MgZnO₂ (Pmc21) with 6.25% of the Zn sites occupied by Mo (1.3×10²¹ cm⁻³), ordered alloy, periodic array of neutral dopants, at the undoped r2SCAN lattice, site symmetry 1, no spin-orbit coupling; TASK on r2SCAN geometries (remark: not checked against measurements; another form is close in energy, and other methods may prefer it); computed average energy of the next-to-lowest majority-spin dopant-induced band in the gap, from the valence band edge 2.31 eV; computed bottom of the second majority-spin impurity band from the bottom of the gap, above the valence-band edge 2.30 eV; computed top of the second-lowest majority-spin impurity band in the gap above the valence band edge 2.32 eV; occupation of the second-lowest majority-spin in-gap impurity band 100 %; percentage of the second-lowest majority-spin gap impurity band residing on the Mo atom 77 %; fraction of the second-lowest majority-spin in-gap impurity band localized on the neighbors of Mo 16 %
heavily Mn-doped Si₃Ge (P-4m2) with 6.25% substitution on the Ge sublattice (7.5×10²⁰ cm⁻³), neutral dopants arranged periodically in an ordered alloy, fixed undoped r2SCAN cell, without spin-orbit interaction; HSE06 on r2SCAN geometries (remark: not checked against measurements; its carriers are neither clearly free nor bound; the valence band edge is ill-defined); computed average energy of the next-to-lowest majority-spin dopant-induced band in the gap, from the valence band edge 0.74 eV; computed bottom of the second majority-spin impurity band from the bottom of the gap, above the valence-band edge 0.49 eV; computed top of the second-lowest majority-spin impurity band in the gap above the valence band edge 0.88 eV; occupation of the second-lowest majority-spin in-gap impurity band 0.0 %; percentage of the second-lowest majority-spin gap impurity band residing on the Mn atom 21 %; fraction of the second-lowest majority-spin in-gap impurity band localized on the neighbors of Mn 27 %
Zn₂SnO₄ (P₄₁₂₂) with 6.25% of the Zn sites occupied by Ta (1.5×10²¹ cm⁻³), ordered neutral dopants, site CN = 6 (O neighbors), undoped-host lattice (r2SCAN), site sym. 1, w/o SOC; LAK on r2SCAN geometries (remark: not checked against measurements; its carriers are neither clearly free nor bound); computed average energy of the next-to-lowest majority-spin dopant-induced band in the gap, from the valence band edge 1.88 eV; computed bottom of the second majority-spin impurity band from the bottom of the gap, above the valence-band edge 1.53 eV; computed top of the second-lowest majority-spin impurity band in the gap above the valence band edge 1.97 eV; occupation of the second-lowest majority-spin in-gap impurity band 100 %; percentage of the second-lowest majority-spin gap impurity band residing on the Ta atom 9 %; fraction of the second-lowest majority-spin in-gap impurity band localized on the neighbors of Ta 33 %